## Hf2ZrNi3Ga3 (space group #38)
r²SCAN results
mean distance from Zr to its 11 nearest neighbours: 2.829 Å

## Zr2TiPdNi3P4 (space group #6)
r²SCAN results
mean distance from Zr to its 11 nearest neighbours: 2.770 Å
mean distance from Ti to its 11 nearest neighbours: 2.743 Å